Crystal  Space group  Functional  Result
intermetallic YNi2In4  Pnma, orthorhombic  r²SCAN  formation energy from the elements -0.37 eV atom⁻¹
Ni3B7O13Cl  F-43c, cubic  r2SCAN+U  mean net atomic charge of Ni from Bader analysis 1.40 e; mean net atomic charge of B from Bader analysis 2.44 e; mean net atomic charge of O from Bader analysis -1.58 e; mean net atomic charge of Cl from Bader analysis -0.71 e